First-principles data

With DFT-PBEsol, we obtain for V replacing Ru at the 1/3⟨11-20⟩(0001) edge dislocation in Ru (P63/mmc) (b = 1/3⟨11-20⟩, line direction ⟨1-100⟩, slip plane (0001), one defect per 9.3 Å of dislocation line) a distance from V to its nearest atom (at the core) of 2.43 Å, a Löwdin charge of V (at the core) of 0.33 e, a distance of its best site from the core's centre of 1.1 Å and an excess Voronoi volume of its best site in the clean core of -0.6 %.